First-principles data

Sn$_3$ZrS$_8$ (R$\bar{3}$m) by DFT-r2SCAN => ΔE$_f$ -0.79 eV atom⁻¹
3R-NbS2 (R3m) by GFN1-xTB (tight binding) (remark: doubtful: it relaxed to a cell whose proportions differ from the given one's by over 8%) => atomic volume 15.9 Å³ per atom